First-principles data

crystal & symmetry & system & method & remark & result \\
\hline
bare (0001)-oriented ruthenium surface & - & surface Ru atom (bonded to H and 9 Ru, and to C of the adsorbate; level with the adsorbate-free surface's top heavy atom; one of 3 alike) beside reacted GaEt3 (split into C2H5Ga (on Ru) and 2 × C2H5 (on Ru)), areal coverage of 0.99 per square nanometer & r²SCAN+rVV10 & other products may be lower & r(Ru-H) 1.94 Å; smallest bond length d(Ru–Ru) 2.58 Å; largest bonded Ru–Ru distance 2.74 Å; surface–adsorbate Ru–C bond length 2.36 Å \\
4H-SiC:As (P63mc, 1.56% of C sites, [As] = 7.6×10²⁰ cm⁻³) & - & ordered neutral h-site dopants, 4 Si neighbors, undoped-host lattice (r2SCAN), site sym. 3m, w/o SOC & r²SCAN & the same calculation in HSE06 missed its lab check; another form is close in energy, and other methods may prefer it & c-axis optical effective mass of the undoped host at the same electron density in the rigid-band approximation 0.556 m_e; optical effective mass perpendicular to the c axis (undoped host, rigid bands, same electron concentration) 0.375 m_e \\
tetragonal BaAlGeF & P4/nmm & r2SCAN-relaxed structure & r²SCAN + SOC + Boltzmann transport with a constant relaxation time & the same calculation in r2SCAN missed its lab check on Hall coefficients for a constant mean free path; the mean Hall coefficient's sign depends on the scattering that is assumed; may not be converged; so anisotropic that a polycrystal's value can lie far from the mean; numerically unsure, as it hardly conducts in one direction & low-field Hall coefficient R$_{0}$ for H ∥ a at T = 295 K -43.2 ×10⁻¹⁰ m³/C; ordinary Hall resistivity per unit field ρ$_{H}$/B at 295 K for weak B along c (negative for electron-like conduction) -47.7 ×10⁻¹⁰ m³/C; orientationally averaged weak-field ordinary Hall coefficient at 295 K -44.7 ×10⁻¹⁰ m³/C \\
a-In–Ga–Zn–O with cation ratio In:Ga:Zn = 1:3:6 & - & H atom (neighbours Ga at 1.71 Å (which has 4 O), Zn at 1.77 Å (4 O); nearest O at 2.35 and 2.41 Å) at interstitial H (charge -1; as H on metal; nearest metals Ga at 1.7 Å, Zn at 1.8 Å, Ga at 2.2 Å, Ga at 2.6 Å and In at 3.5 Å) & r²SCAN & such values missed their lab check, which had only other elements; a learned potential made the glass; usually not the lowest form at this charge & ²H quadrupole coupling constant C_Q 0.054 MHz; asymmetry parameter of the nuclear quadrupole interaction 0.24 \\
1T-SnSe$_{2}$ (monolayer, free-standing), defect: Bi adatom & - & - & HSE06 & depends on the cell's size; the carrier is lower when delocalised; such values missed their lab check & E(0/-) - E$_{VBM}$ 2.03 eV; E$_{CBM}$ - E(0/-) -0.51 eV; Fermi-level position of the 0/-1 charge-state transition, with the vacuum level as zero -4.55 eV \\
lithium–chlorine neutral-atom pair in isolation & - & zero of energy at infinitely separated atoms, lowest electronic state obtained & scalar-relativistic PBE0 & not checked against measurements & interatomic potential energy U(r) at r = 1.2 Å 6.396 eV; interatomic potential energy U(r) at r = 1.3 Å 2.443 eV; interatomic potential energy U(r) at r = 1.4 Å -0.275 eV; interatomic potential energy U(r) at r = 1.5 Å -2.094 eV \\
polar orthorhombic (Pca21) ZrO2 with Sc on 6.25% of the cation sites and Ta on 6.25% of the cation sites & - & stress-free, one quasi-random Zr28Sc2Ta2O64 cell, uniform polarization reversal with the polar and spacer layers swapping roles & PBEsol & not checked against measurements & total energy change on polarization reversal with the dopant configuration frozen 1.1 meV per formula unit; P$_{s}$ along c (ΔP/2) 54.6 μC/cm² \\
zinc-blende SiGe & F-43m & Co on Si's site, an ordered alloy, in its lowest form at each charge & HSE06 & it may have changed its form; not checked against measurements & ε(0/-1) − E$_{VBM}$ for the lowest-energy orientation under [110] uniaxial stress at +1% strain 0.304 eV \\
Σ5 [001] symmetric tilt GB with (210) boundary plane in fcc Al & - & - & r²SCAN & - & largest interstitial site radius, taken to the nearest atomic centre rather than the atom's surface 2.34 Å \\
4H-silicon carbide & - & carbon vacancy paired with an oxygen atom occupying a carbon lattice site, 4H polytype, charge +2, on the C site with 4 Si at 1.89 Å and the C site with 4 Si at 1.88 to 1.90 Å, atom: O with 3 Si at 1.83 to 1.86 Å, part of the defect & HSE06 ΔSCF on r²SCAN geometries & such values missed their lab check & ΔE$_{B}$(O 1s) relative to O_C (q = +2) -0.43 eV \\
bare alpha-Al$_{2}$O$_{3}$ (0001) & - & N atom (in C6H18N3Zr; bonded to 2 C and Zr, and to Al of the surface; one of 2 alike) of reacted ZrCp(NMe2)3 (split into C6H18N3Zr (on Al and O) and C5H5 (on Al)), areal coverage of 0.73 per square nanometer & PBEsol ΔSCF on r²SCAN+rVV10 geometries & its lab check passed, but had no case like this; other products may be lower & BE(N 1s) relative to E$_{vac}$ of the surface prior to adsorption (single-line experimental calibration) 403.90 eV \\
reaction MoH(Cp)* → MoH* + (Cp)* on Mo(321) & - & - & RPBE//rev-vdW-DF2 & only an estimate, as no saddle converged & forward activation barrier from the adsorbed reactant 1.29 eV \\
tetragonal Ru-Al compound Ru$_{2}$Al$_{3}$ & I4/mmm & Al-rich by 0.2 at.% & r²SCAN + dilute-defect thermodynamics & this method missed its lab check on diffusion in compounds; a lower path may exist; uses lower magnetic states in which it wasn't relaxed & basal-plane apparent activation energy for diffusion by the Ru interstitial mechanism at 300 °C, formation plus migration 7.75 eV \\
α-quartz silica & - & magnesium atom occupying a silicon lattice site paired with an arsenic atom occupying a silicon lattice site, charge 0, spin 1/2, about C1 symmetry, nucleus: As with 4 O at 1.62 to 1.70 Å, part of the defect, 4.19 Å from the atom with the most spin & PBEsol on HSE06 geometries & HSE06, which gave the structure, may spread the hole too far & quadrupole coupling constant e²qQ/h of ⁷⁵As -80.0 MHz; net unpaired spin inside the atomic Voronoi polyhedron 0.000 electrons \\
monoclinic hafnium oxide & P2$_{1}$/c & bismuth atom occupying a hafnium lattice site, total magnetic moment 0 μB for q = +1 and 1 μB for q = 0 & r²SCAN & one charge is never the lowest (negative U); this method missed its lab check & E(+/0) - E$_{VBM}$ 1.38 eV; E$_{CBM}$ - E(+/0) 3.21 eV \\
adsorbate-free monoclinic WO$_{3}$(001) surface & - & ordered monolayer of the thiol C12H10S (R-SH → RS* + H*, R = biphenyl-4-yl, H* on a surface anion), 3.69 × 10¹⁴ molecules/cm², 2 per cell & rev-vdW-DF2 & this kind of calculation missed its lab check; such tilts were far too large; protons moved, so the layer isn't quite the equation's product & mean chain tilt from the substrate normal 30 ° \\
an N dangling bond (backed by two Si) near the interface of Si3N4 on the polar faces of Al0.25Ga0.75N & - & 2.7 Å into the amorphous Si3N4 from interface 1, the metal face, (0001), of Al0.25Ga0.75N against Si3N4, total charge 0, reaction: N-H → bare N + H on a nearby anion & HISS + transition-state theory with a kT/h prefactor & one path at one site in one model; not checked against measurements & log10(k$_{forward}$ [s⁻¹]), ZPE included, at 125 °C 0.1; log10(k$_{forward}$ [s⁻¹]), ZPE included, at 400 °C 5.6; decadic logarithm of the ZPVE-corrected rate constant of the reverse reaction in s⁻¹ at 125 °C 10.7; decadic logarithm of the ZPVE-corrected rate constant of the reverse reaction in s⁻¹ at 400 °C 11.8 \\
bulk crystalline CaF$_{2}$ & Fm-3m & etch reaction CaF2(s) + 2 HCl(g) → CaCl2(g) + 2 HF(g) & r²SCAN+rVV10 & - & overall reaction energy per atom removed 4.17 eV \\
tetragonal pentatungsten trisilicide & I4/mcm & chlorine at an interstitial site & r²SCAN + defect scattering theory & not checked against measurements; a host atom left its site as it relaxed; spin-orbit coupling would change it & Tr(Δρ$_{0}$)/(3c) (c → 0) 71.5 μΩ cm per at.%; a-axis residual resistivity per atomic percent in the dilute limit 61.7 μΩ cm per at.%; c-axis residual resistivity per atomic percent in the dilute limit 91.1 μΩ cm per at.% \\
F_ad on free-standing monolayer PdS$_{2}$ (pentagonal) & - & - & rev-vdW-DF2 & such values missed their lab check & E(+/0) - E$_{VBM}$ 0.27 eV; E$_{CBM}$ - E(+/0) 1.02 eV; Fermi-level position of the +1/0 charge-state transition, with the vacuum level as zero -5.51 eV; E(0/-) - E$_{VBM}$ 0.73 eV; E$_{CBM}$ - E(0/-) 0.57 eV; Fermi-level position of the 0/-1 charge-state transition, with the vacuum level as zero -5.05 eV \\
monoclinic ZrO2 & P21/c & Ge on Zr's site next to a vacancy of O, in its lowest form at each charge & HSE06 & its two charges lie on unlike sites or axes; not checked against measurements & ε(+2/0) − E$_{VBM}$ at ΔV/V = -1.5% (hydrostatic) 3.186 eV; ε(+2/0) − E$_{VBM}$ at ΔV/V = +1.5% (hydrostatic) 3.094 eV; Fermi level above E$_{V}$ at which the stable charge state changes between +2 and 0, with -2% biaxial strain in the (001) plane 3.379 eV; ε(+2/0) − E$_{VBM}$ under [100] uniaxial stress at -1% strain 3.165 eV; ε(+2/0) − E$_{VBM}$ under [100] uniaxial stress at +1% strain 3.101 eV \\
Si(100)-(2×1), with one Cl on each dimer atom & - & etch step (*Si)2SiCl2 + H2O(g) → (*Si)SiCl2(OH) + *SiH (H2O breaking the Si-Si back bond; once the site has reacted with 1 Cl2), 1.18 nm² cell & HSE06-D3(BJ)//r²SCAN+rVV10 with a ωB97M-V cluster correction & r2SCAN+rVV10 missed its lab check on barriers; includes the strain of a crowded layer & activation energy from the adsorbed state 0.31 eV; E(TS) − E(separated reactants) 0.17 eV; reverse barrier height 1.83 eV; E$_{a}$,overall (largest value of later-state energy minus earlier-state energy) 0.31 eV \\
monoclinic NaGe$_{6}$As$_{6}$ & C2/m & crystal structure from r²SCAN, cell edges b, c, a in order of increasing length & PBEsol & - & constant-mean-free-path ρλ (harmonic mean over the three principal axes) 36.0 ×10⁻¹⁶ Ω m² \\
aqueous Si–C hydrolysis by H2O in SiC or SiCO modeled as a Si(OH)$_{3}$-CH$_{2}$SiH$_{3}$ cluster & - & no further explicit waters, etchant at 1 mol/L, direct path with no adduct & r²SCAN-D4/SMD//B3LYP-D4 & this method missed its lab check & maximum Gibbs energy rise from the reactants or any minimum to a later transition state at 25 °C 187.2 kJ/mol; log10 of the reaction rate per bond in 1/s from the Eyring equation for pure water at 25 °C -20.0 \\
InGaZnO$_{4}$ (amorphous, low density, 5.24 g/cm³) & - & O atom (bonded to 1 In and 2 Ga; 2.76 Å from the defect) at an O vacancy holding one H (charge -1; as H on metal; the missing O was bonded to 1 In, 1 Ga and 1 Zn; nearest metals Ga at 1.7 Å, Zn at 1.9 Å, Zn at 2.9 Å, In at 3.2 Å and In at 3.6 Å) & r²SCAN & such values missed their lab check; a learned potential made the glass; it may ionize in a larger cell; metals trap two of the electrons, and in HSE06 such forms are almost never as stable as charge +1 & ¹⁷O quadrupolar coupling constant C_Q 5.30 MHz; asymmetry parameter of the nuclear quadrupole interaction 0.68 \\
Mo(NH)(PF$_{3}$)$_{2}$* → MoN(PF$_{3}$)$_{2}$* + H* on the Mo/N-terminated β-Mo$_{2}$N(001) surface & - & - & optB88-vdW//rev-vdW-DF2 & the same calculation in rev-vdW-DF2 missed its lab check & forward activation barrier from the adsorbed reactant 1.23 eV \\
a-In–Ga–Zn–O with cation ratio In:Ga:Zn = 3:2:1 & - & In atom (bonded to 4 O; to 5 O without the defect; 2.62 Å from the defect) at an O vacancy holding two H (charge +2; as one H on metal and a hydroxyl; the missing O was bonded to 2 In and 1 Zn; nearest metals In at 1.9 Å, Zn at 2.3 Å, In at 2.6 Å, Ga at 2.9 Å and Ga at 3.3 Å) & HSE06 on r²SCAN geometries & such values missed their lab check, which had only other elements; a learned potential made the glass & C_Q(¹¹⁵In) 216 MHz \\
polar orthorhombic (Pca21) ZrO2 with La on 6.25% of the cation sites, Si on 3.12% of the cation sites and compensating vacancies on 1.56% of the O sites & - & stress-free, one quasi-random Zr29La2SiO63 cell & r²SCAN+rVV10 & - & effective coordination number of lanthanum 7.0; mean bond length of lanthanum atoms 2.396 Å; effective coordination number of zirconium 6.4; mean bond length of zirconium atoms 2.139 Å; effective coordination number of silicon 4.0; mean bond length of silicon atoms 1.678 Å \\
elementary step hfac* + HCOOH* → H(hfac)* + HCOO* over Ir(111) & - & Hhfac: hexafluoroacetylacetone (enol), hfac: hexafluoroacetylacetonate & rev-vdW-DF2 & - & O-H bond length in the transition state (breaking bond) 1.26 Å; forming O-H bond distance at the TS 1.16 Å; transition-state imaginary-mode wavenumber with immobile slab atoms, sign dropped 203 cm⁻¹; transition-state net Bader charge of the adsorbate -1.01 e; ZPE correction to E$_{a}$,fwd -0.06 eV \\
splitting of chemisorbed SiH$_{3}$N(CH$_{3}$)$_{2}$ into adsorbed SiH$_{2}$N(CH$_{3}$)$_{2}$ and a hydrogen adatom on Si-terminated Mo$_{5}$Si$_{3}$(110) & - & - & harmonic transition-state theory on rev-vdW-DF2 & this method missed its lab check on barriers; no saddle was found on the path & log10 k$_{fwd}$ (s⁻¹) at 200 °C 13.0; log10 k$_{fwd}$ (s⁻¹) at 300 °C 13.1; log10 k$_{fwd}$ (s⁻¹) at 400 °C 13.1; base-10 logarithm of the per-site reverse rate constant in s⁻¹ at 300 °C and unit coverages 7.1; log10 of the reaction probability per gas-surface collision at 300 °C 0.0 \\
aluminum nitride & P6$_{3}$mc & ordered substitutional alloy with B occupying 1/2 of the Al sites, wurtzite-type, uncharged AlBN$_{2}$ cell in space group P3m1 with full (0001) monolayers of B, [0001] tensile loading with all other stresses relaxed to zero & r²SCAN & - & volume strain ε$_{V}$ in tension at ε = 1% 0.7 %; volume strain ε$_{V}$ in tension at ε = 2.5% 1.7 %; volume strain ε$_{V}$ in tension at ε = 5% 3.6 %; volume strain ε$_{V}$ in tension at ε = 7.5% 5.4 %; volume strain ε$_{V}$ in tension at ε = 10% 7.4 %; volume strain ε$_{V}$ in tension at ε = 12.5% 9.5 % \\
BP & F-43m & Frank partial of vacancy type, Burgers vector 1/3⟨111⟩, line along ⟨110⟩, fault plane (111), lowest core structure found, dipole array with cores 13 Å apart & r²SCAN & not checked against measurements & length of the most compressed B-P bond, P core 1.89 Å; max. B-P bond length, P core 2.21 Å; shortest P–P bond in the P dislocation core 2.28 Å; longest P–P bond length in the P dislocation core 2.44 Å \\